DFT results

At the r²SCAN level, Ba6SiGeO2 (space group I-42m, No. 121) (remark: doubtful: the cell and its end members may not have kept one structure) shows a mixing energy relative to Ba3GeO and Ba3SiO in the I4/mcm structure of 0.009 meV per atom.